First-principles data

Compound, Symmetry, Case, Theory, Result
rutile SnO2, P42/mnm, Ba on Sn's site, DFT-HSE06, "zero-phonon line for hole capture in charge state -2 1.55 eV; dFC (hole capture, initial charge state -2) 0.65 eV; mean phonon energy ħω for hole capture at q = -2 49 meV; S (Huang–Rhys, lower bound) for h⁺ capture at q = -2 13.4; classical hole capture barrier (q = -2) 0.31 eV; vertical emission energy for radiative hole capture by the -2 state 0.90 eV"
InTaSe2, P-6m2, -, DFT-r2SCAN, density of states at the Fermi energy including spin-orbit interaction 0.40 per eV per atom
Sr9Cu2Zn4O14, C2/m, "Sr on the Zn site, 4i Wyckoff site with reduced coordinates (0.4, 0, 0.46)", r2SCAN with HSE06 band edges, "zero-phonon line for electron capture in charge state +1 2.87 eV; lattice reorganization energy λ (e⁻ capture, initial q = +1) 0.79 eV; avg. phonon energy (e⁻ capture at q = +1) 53 meV; Huang–Rhys factor (lower bound) for electron capture in the +1 charge state 14.9; classical energy barrier to non-radiative electron capture by the defect in charge state +1 1.38 eV; PL peak position for radiative electron capture by the +1 charge state 2.08 eV"
Hg3ZnS4, P-43m, S on the Zn site, r2SCAN+rVV10 with HSE06 band edges, "zero-phonon line for hole capture in charge state 0 0.64 eV; dFC (hole capture, initial charge state 0) 0.41 eV"
Sr2PtSn2(2 0 -1), C2/m, terminated by Sr over Sr and Sn, DFT-r2SCAN, mean in-plane tensile surface stress 0.6 N/m
SrZnF4, I41/a, "neutral Zn vacancy, Zn-rich", DFT-r2SCAN, formation energy of the unrelaxed defect 10.27 eV; ΔM_tot 2 μ_B
brannerite-type ZnV2O6, -, H interstitial, r2SCAN with HSE06 band edges, "zero-phonon line for hole capture in charge state 0 2.43 eV; dFC (hole capture, initial charge state 0) 0.67 eV; vertical emission energy for radiative hole capture by the 0 state 1.76 eV; FWHM at 300 K of the luminescence from hole capture by a centre of charge 0 0.58 eV"
Ag2MgSnS4(0 0 1), P-42m, "terminated by half a layer of Ag over 2 S, from the bulk band edges", DFT-r2SCAN, ionization energy 5.4 eV